First-principles data

RPBE//r²SCAN+rVV10 predicts that the etch step (*O)(*Si)(*SiH)SiF + HF(g) + H2O(g) → (*O)(*SiH)SiF2 + *SiH + H2O(g) (HF breaking the Si-Si back bond, with H2O as the proton's relay; O inserted in one of its back bonds) on Si(100)-(2×1), with one H on each dimer atom (1.18 nm² cell) (remark: r2SCAN+rVV10 missed its lab check on barriers; a higher saddle may lie on the way; the saddle covers only a later part of the step; the saddle covers only part of the step) has a reverse barrier (from the adsorbed products) of 1.92 eV.